First-principles data

Compound; Space group; Functional; Result
In3CrF6; Pmn2_1; r2SCAN+U; calculated least direct gap 1.90 eV
KTeS3; P-1; HSE06; "calculated least direct gap 2.29 eV; calculated band gap with spin-orbit coupling 2.18 eV"